r2SCAN+U shifted to the HSE06 gap predicts that BiMgCo3O8 (space group R-3m) has a refractive index in the long-wavelength limit of 2.54, an ion-clamped dielectric constant of 6.43, a n at 589 nm of 3.07, a birefringence Δn at long wavelengths of 0.319, a refractive-index anisotropy at 589 nm of 0.212 and a direct optical absorption onset E_onset at 1 μm⁻¹ of 1.67 eV.
r2SCAN+U shifted to the HSE06 gap gives CaMn2(P2O7)2 (space group P1) a refractive index in the long-wavelength limit of 1.75, an ion-clamped dielectric constant of 3.05, a n at 589 nm of 1.81, a birefringence Δn at long wavelengths of 0.229, a refractive-index anisotropy at 589 nm of 0.309 and a reciprocal dispersive power of 13.
r2SCAN shifted to the HSE06 gap predicts that SrZnTi2O6 (space group C2/c) has a refractive index in the long-wavelength limit of 1.90, an ion-clamped dielectric constant of 3.61, a n at 589 nm of 1.94, a birefringence Δn at long wavelengths of 0.060, a refractive-index anisotropy at 589 nm of 0.066 and a reciprocal dispersive power of 31.
r2SCAN+rVV10 shifted to the HSE06 gap gives iron(II) thiocyanate (space group C2/m) a refractive index in the long-wavelength limit of 2.10, an ion-clamped dielectric constant of 4.39, a n at 589 nm of 2.19, a birefringence Δn at long wavelengths of 0.747, a refractive-index anisotropy at 589 nm of 0.858 and a reciprocal dispersive power of 14.
r2SCAN+rVV10 shifted to the HSE06 gap predicts that Sr5Bi3F (space group I4/mcm) has a refractive index in the long-wavelength limit of 3.25, an ion-clamped dielectric constant of 10.6, a n at 589 nm of 3.88, a birefringence Δn at long wavelengths of 0.169, a refractive-index anisotropy at 589 nm of 0.186 and a direct optical absorption onset E_onset at 1 μm⁻¹ of 0.78 eV.
r2SCAN+rVV10 shifted to the HSE06 gap gives C32H30Cl2N6Pd (space group C2) a refractive index in the long-wavelength limit of 1.77, an ion-clamped dielectric constant of 3.13, a n at 589 nm of 1.81, a birefringence Δn at long wavelengths of 0.143, a refractive-index anisotropy at 589 nm of 0.159 and a reciprocal dispersive power of 26.
Experimentally, CoSeO3·2H2O (P21/c) has a refractive index of 1.728 (cobaltomenite, at 589 nm, single value for biaxial crystal). r2SCAN+U shifted to the HSE06 gap gives CoSeO3·2H2O (space group P21/c) a refractive index in the long-wavelength limit of 1.74, an ion-clamped dielectric constant of 3.02, a n at 589 nm of 1.76, a birefringence Δn at long wavelengths of 0.083, a refractive-index anisotropy at 589 nm of 0.089 and a reciprocal dispersive power of 42.
r2SCAN+U shifted to the HSE06 gap gives NaCoCl4 (space group P-1) a refractive index in the long-wavelength limit of 1.96, an ion-clamped dielectric constant of 3.83, a n at 589 nm of 2.21, a birefringence Δn at long wavelengths of 0.172, a refractive-index anisotropy at 589 nm of 0.338 and a direct optical absorption onset E_onset at 1 μm⁻¹ of 2.39 eV.